| Crystal | Space group | System | Method | Result |
|---|---|---|---|---|
| orthorhombic WTiO$_5$ | No. 38 | +0.75% biaxial strain in the (100) plane | MACE-MPA-0 (machine-learned potential) | V/N 14 Å³ per atom |
| rhombohedral ZnCdSeTe | No. 160 | -1.6% biaxial strain in the (0001) plane | HSE06@PBE | calculated E$_g$ 1.4 eV |